Crystal & Space group & System & Method & Remark & Average electron effective mass [m_e] \\
\hline
PbFCl-type CaFCl & - & (100) in-plane biaxial strain of +3.6%, no out-of-plane cell relaxation & AM05 & - & 0.89 \\
monoclinic ordered Mg$_{0.125}$Zn$_{0.875}$O & Cm, No. 8 & [100] axis strained by +3%, remaining dimensions unchanged & PBE+D3(BJ) & - & 0.18 \\
tetragonal ordered Ba$_{0.5}$Ca$_{0.5}$HfO$_3$ & P4/mmm, No. 123 & - & PBE & - & 0.48 \\
monoclinic ordered Sn$_{0.25}$Si$_{0.75}$O$_2$ & C2/m, No. 12 & +1.5% [100]/[010] shear strain & PBE & - & 0.35 \\
monoclinic In$_2$AlAs$_3$ & Pm, No. 6 & - & r2SCAN & - & 0.06 \\
monoclinic ordered InSe$_{0.625}$S$_{0.375}$ & Cm, No. 8 & - & r2SCAN+rVV10 & - & 0.14 \\
tetragonal AuBr & I4$_1$/amd, No. 141 & P = 6 GPa & AM05 & - & 0.08 \\
monoclinic La$_2$YLuO$_6$ & Pm, No. 6 & [010] axis strained by -3.6%, remaining dimensions unchanged & PBE & - & 1.50 \\
tetragonal ZnPbO$_2$ & P4mm, No. 99 & -3% strain applied along the [100] axis & rev-vdW-DF2 & doubtful & 0.61 \\
monoclinic ordered In$_{0.5}$Al$_{0.5}$BN$_2$ & Pm, No. 6 & +2% isotropic strain within the (010) plane & r2SCAN & - & 0.32 \\
CrOBr & - & free-standing 2D crystal, under an in-plane biaxial strain of +3% & PBE+U & - & 1.00 \\
tetragonal PbCu$_2$O$_2$ & I4$_1$/amd, No. 141 & - & PBE & - & 0.37 \\
trigonal ordered In$_{0.25}$Al$_{0.75}$N & P3m1, No. 156 & P = 6 GPa & PBE+D4 & - & 0.29 \\
cubic K$_2$O & Fm-3m, No. 225 & - & r2SCAN & - & 0.41 \\
orthorhombic ordered W$_{0.75}$Mo$_{0.25}$Se$_2$ & Imm2, No. 44 & +1% isotropic strain within the (001) plane & PBE+D3(BJ) & doubtful & 0.51 \\
monoclinic ordered Ge$_{1.5}$Si$_{1.5}$N$_4$ & Pm, No. 6 & +0.8% isotropic strain within the (010) plane & PBEsol & - & 0.36 \\
orthorhombic Sr$_2$BiNbO$_6$ & Pmm2, No. 25 & lattice parameters set to Ba$_2$BiNbO$_6$ values & PBE & doubtful & 2.07 \\
trigonal Sc$_2$InN$_3$ & P-3m1, No. 164 & [0001] axis strained by +2%, remaining dimensions unchanged & r2SCAN & - & 0.53 \\
monoclinic NiSnTa$_2$O$_8$ & C2/m, No. 12 & - & LDA & doubtful & 3.24 \\
1T-HfS$_2$ & P-3m1, No. 164 & - & rev-vdW-DF2 & - & 0.56 \\
CaCd2As2 & P-3m1 & -1.5% biaxial strain in the (0001) plane & PBEsol+D3(BJ) & - & 0.05 \\
tetragonal BaCuSeF & P4/nmm, No. 129 & - & r2SCAN+D3(BJ) & - & 0.42 \\
tetragonal ordered PbHf$_{0.5}$Ti$_{0.5}$O$_3$ & P4/mmm, No. 123 & - & PBE & doubtful & 0.76 \\
monoclinic SiGeP$_2$O & P2$_1$, No. 4 & +1% isotropic strain within the (010) plane & r2SCAN & - & 0.45 \\
tetragonal BiGaAl$_2$Sb$_4$ & P-4m2, No. 115 & - & r2SCAN & doubtful: the gap is so narrow that the bands may be inverted & 0.42 \\
monoclinic ordered AlAs$_{0.875}$Sb$_{0.125}$ & Pm, No. 6 & -2.4% strain applied along the [010] axis & PBEsol & - & 0.29 \\
monoclinic ordered InP$_{0.875}$As$_{0.125}$ & Cm, No. 8 & -2% isotropic strain within the (010) plane & r2SCAN & - & 0.07 \\
monoclinic Ga$_3$Al$_3$As$_2$Sb$_4$ & Cm, No. 8 & -0.8% isotropic strain within the (100) plane & MS2 & - & 0.14 \\
HfTiO4 & Pmmm & - & r2SCAN & doubtful & 1.06 \\
MgGeO3 & Cm & - & r2SCAN & - & 0.28 \\
monoclinic HfMoO$_5$ & Pm, No. 6 & +0.75% isotropic strain within the (001) plane & PBEsol & doubtful & 0.88 \\
monoclinic LaCuSTe & P2$_1$/c, No. 14 & +1.5% isotropic strain within the (010) plane & r2SCAN & - & 0.40 \\